First-principles data

| Formula | System | Functional | Remark | Result |
|---|---|---|---|---|
| ion-pair production in the gas phase (e + TiOCl2 → TiOCl⁺ + Cl⁻ + e) | - | ωB97M-V//ωB97X-D3(BJ) | not checked against measurements | thermochemical threshold Eth(0 K) 8.99 eV |
| zinc-blende AlP | substitutional Cl on the P site (ClP) | HSE06 | - | nearest-neighbour Cl–Al distance, charge state 0 2.48 Å; Cl displacement from the ideal lattice site, charge state 0 0.18 Å |